Calculated properties

- gaseous W(CO)5(OH2), name: aquapentacarbonyltungsten: ωB97X-D3(BJ) largest C-W-O angle 178 degrees